The (30-1) surface of Zn2Sn2AsP3 [C2] was studied in r²SCAN, where its surface formation energy equals 0.8 J/m².
Within r²SCAN, MgGa₂SnN₄ (102) [I-42m, no. 121] is found to have a surface formation energy of 1.9 J/m².